Simulation summary

According to r²SCAN on r²SCAN+rVV10 geometries, a surface Zr atom (bonded to 6 O, and to I of the adsorbate; 1.6 Å below the adsorbate-free surface's top heavy atom) beside intact adsorbed EtI on hydroxylated monoclinic ZrO2(-111), with 4.5 bridging OH per nm² (coverage 0.75 per nm²) has a ground-state q_Bader(Zr) of 2.61 e and a Q_Bader of Zr (final state, incl. core-hole charge) of 2.65 e.
According to r2SCAN, a vacancy of O next to a vacancy of O in ZrSiO4 (space group I41/amd) (charge -2) (remark: the vacancy's electrons may be shared out unevenly) has a Q_Zr (Bader, single atom at r = 1.3 Å from the defect centre) of 2.03 e, a q_Bader(Si) averaged over 2 atoms 2.0 Å from the defect center of 1.75 e, a q_Bader(O) averaged over 2 atoms 2.3 Å from the defect center of -1.49 e, a Q_O (Bader, single atom at r = 2.8 Å from the defect centre) of -1.46 e, a Q_Zr (Bader, single atom at r = 2.9 Å from the defect centre) of 2.57 e and a Q_O (Bader, single atom at r = 3.0 Å from the defect centre) of -1.46 e.
According to r2SCAN, C on O's site next to Zr on Al's site in alpha-Al2O3 (space group R-3c) (charge +1, atom: Zr with 5 O at 1.98 to 2.22 Å and 1 C at 2.16 Å, part of the defect) has a Zr Bader charge q (ground state) of 2.48 e.
According to r2SCAN, vacancy-mediated migration of zirconium in niobium monocarbide (NbC) (space group Fm3̄m, no. 225) (substituting for Nb, as a complex with a vacant Nb site) has a QB(Zr, TS) from Bader charge analysis of 1.93 e, a m_Zr at the TS of 0 μ_B, a V_rel (saddle point) of 5.9 Å^3 and a shortest Zr-C interatomic distance at the saddle point of 2.02 angstrom.
At the r2SCAN level, cleavage through a sheet of Zr on Ru sites in the (0001) plane of Ru (space group P63/mmc) (3.95 Zr per nm² or 1 per 4 primitive cells of the plane, neutral cell, cut between atomic planes 2.13 Å apart, with Zr on the relaxed surface after cleaving) shows a net Bader charge of zirconium of 1.48 e, a d_min(Zr-Ru) of 2.734 angstrom and a vertical position of Zr with respect to the outermost host atom (positive outward) of 0.40 angstrom.
At the r2SCAN level, Zr on Si's site in WSi2 (space group I4/mmm) shows a net Bader charge of zirconium of 1.42 e, a Zr site moment, m(Zr) of 0 μ_B, a relaxation volume of 12.5 Å^3, a d_min(Zr-Si) of 2.67 angstrom and a d_min(Zr-W) of 2.68 angstrom.
According to r²SCAN on r²SCAN+rVV10 geometries, a Zr atom (in a molecule with no bond to the surface; bonded to 4 N) of intact adsorbed Zr(NMe2)4 on β-Si3N4(0001) with 6.0 NH2 and 6.0 NH per nm² (coverage 0.67 per nm²) has a ground-state q_Bader(Zr) of 2.33 e, a Q_Bader of Zr (final state, incl. core-hole charge) of 2.23 e and a core-hole-induced increase in the adsorbate's Bader electron count (overestimates CT) of 0.07.
At the r2SCAN level, the vacancy–zirconium complex (VO–ZrLa) in A-lanthana (charge +3, on the O site with 4 La at 2.37 to 2.45 Å, atom: Zr with 6 O at 2.14 to 2.18 Å, part of the defect) shows a Zr Bader charge q (ground state) of 2.60 e.
At the r2SCAN level, vacancy-mediated migration of zirconium in diniobium nitride (Nb₂N) (space group P3̄1m, no. 162) (substituting for Nb, as a complex with a vacant Nb site) shows a QB(Zr, TS) from Bader charge analysis of 1.46 e, a m_Zr at the TS of 0 μ_B, a V_rel (saddle point) of 2.1 Å^3 and a shortest Zr-N interatomic distance at the saddle point of 2.18 angstrom.
At the r²SCAN on r²SCAN+rVV10 geometries level, a Zr atom (bonded to 3 N and 5 C, and to 2 O of the surface) of intact adsorbed ZrCp(NMe2)3 on clean monoclinic HfO₂(1̄11) slab (adsorbed at an areal density of 0.76/nm²) shows a ground-state q_Bader(Zr) of 2.39 e, a Q_Bader of Zr (final state, incl. core-hole charge) of 2.27 e and a core-hole-induced increase in the adsorbate's Bader electron count (overestimates CT) of 0.28.
According to r²SCAN on r²SCAN+rVV10 geometries, a Zr atom (bonded to 3 N and 5 C) of intact adsorbed ZrCp(NMe2)3 on bare Ge(100), with buckled dimers (p(2×2)) (coverage 0.78 per nm²) (remark: less sure, as electrons probably drifted into a level that the hole pulls down) has a Q_Bader of Zr (final state, incl. core-hole charge) of 2.00 e and a core-hole-induced increase in the adsorbate's Bader electron count (overestimates CT) of 0.50.